DFT results

Q: What does r²SCAN give for strontium pyroniobate (Cmcm)?
A: The electron density of states mass is 0.89 m_e, the effective density of conduction states at 300 K is 2.1e+19 per cm³, the distance to the next conduction band is 0.27 eV, the hole mass is 3.5 m_e, the hole density of states mass is 8.4 m_e and the effective density of valence states at 300 K is 6.1e+20 per cm³.

Q: What does r²SCAN give for 6H-Ru2InBa3O9?
A: The electron density of states mass is 18 m_e, the effective density of conduction states at 300 K is 1.9e+21 per cm³, the distance to the next conduction band of its spin is 0.00 eV, the hole mass is 4.5 m_e, the hole density of states mass is 5.0 m_e and the effective density of valence states at 300 K is 2.8e+20 per cm³.

Q: What does r²SCAN+rVV10 give for Cd(NH3)2I2 (C2/m)?
A: The electron density of states mass is 0.32 m_e, the effective density of conduction states at 300 K is 4.5e+18 per cm³, the distance to the next conduction band is 1.41 eV, the hole mass is 1.1 m_e, the hole density of states mass is 2.5 m_e and the effective density of valence states at 300 K is 1e+20 per cm³.

Task: estimate the r²SCAN+U+rVV10 result for VK3Cl6 (P21/c).
Answer: electron density of states mass 10 m_e, effective density of conduction states at 300 K 7.9e+20 per cm³, distance to the next conduction band of its spin 0.00 eV, distance to the conduction bottom of the other spin 1.20 eV, hole mass 14 m_e and hole density of states mass 8.7 m_e

Q: What does r²SCAN give for CaK3HP2O8 (C2/m)?
A: The electron density of states mass is 0.52 m_e, the effective density of conduction states at 300 K is 9.4e+18 per cm³, the distance to the next conduction band is 1.29 eV, the hole mass is 3.7 m_e, the hole density of states mass is 5.5 m_e and the effective density of valence states at 300 K is 3.3e+20 per cm³.

Q: What does r²SCAN+U+rVV10 give for MnTlICl2 (P21/m)?
A: The electron density of states mass is 1.4 m_e, the effective density of conduction states at 300 K is 4.3e+19 per cm³, the distance to the next conduction band of its spin is 0.05 eV, the hole mass is 1.6 m_e, the hole density of states mass is 4.6 m_e and the effective density of valence states at 300 K is 2.5e+20 per cm³.

Q: What does r²SCAN+U give for ZnCoGeO4 (P4122)?
A: The electron density of states mass is 0.30 m_e, the effective density of conduction states at 300 K is 4e+18 per cm³, the distance to the next conduction band of its spin is 1.28 eV, the hole mass is 29 m_e, the hole density of states mass is 22 m_e and the effective density of valence states at 300 K is 2.5e+21 per cm³.

Task: estimate the r²SCAN result for CdMgCaF6 (P42nm).
Answer: electron density of states mass 0.60 m_e, effective density of conduction states at 300 K 1.2e+19 per cm³, distance to the next conduction band 1.19 eV, hole mass 3.0 m_e, hole density of states mass 12 m_e and effective density of valence states at 300 K 1.1e+21 per cm³